We ran r²SCAN on CuPd4Sc3 (R-3m) and found that its Sc 3d partial density of states at the Fermi level per eV per Sc atom is 0.83, its Pd 4d partial density of states at the Fermi level per eV per Pd atom is 0.19 and its Cu 3d partial density of states at the Fermi level per eV per Cu atom is 0.13.